| Crystal | Symmetry | Method | Remark | Mean electron effective mass [m_e] |
|---|---|---|---|---|
| AlGa₁₀SbP₁₂ | No. 1 | PBEsol | doubtful: the gap is so narrow that the bands may be inverted | 0.26 |